Simulation summary

r2SCAN+rVV10 gives Pt3PdHgS5 in C2 (remark: without LO-TO splitting) a highest phonon wavenumber at q = 0 (without LO–TO splitting) of 457 cm^-1. DFT-r2SCAN gives SnTiO4 in Pnc2 (remark: without LO-TO splitting) a highest phonon wavenumber at q = 0 (without LO–TO splitting) of 795 cm^-1. r2SCAN+rVV10 gives CsCuSe4 in P212121 (remark: without LO-TO splitting) a highest phonon wavenumber at q = 0 (without LO–TO splitting) of 241 cm^-1. r2SCAN+rVV10 gives Sn4In3P3S4 in R3m (remark: without LO-TO splitting) a highest phonon wavenumber at q = 0 (without LO–TO splitting) of 338 cm^-1.